- MoSSe (P-3m1), P-3m1 order with 10% unlike pairs: PBEsol (remark: doubtful: it includes the strain energy of another functional's geometry) relative energy vs. the P-6m2 ordering with 30% heteroatomic pairs -3.541 meV per atom
- Ga2TeSe (P-3m1): PBE+D3(BJ) relative energy vs. the P-6m2 ordering with 30% heteroatomic pairs -0.115 meV per atom
- NbSSe (P-6m2, No. 187), P-6m2 ordering, 5% unlike pairs: PET-OMat-S (machine-learned potential) (remark: doubtful: it includes the strain energy of another functional's geometry) relative energy vs. the P-6m2 ordering with 30% heteroatomic pairs -1.875 meV per atom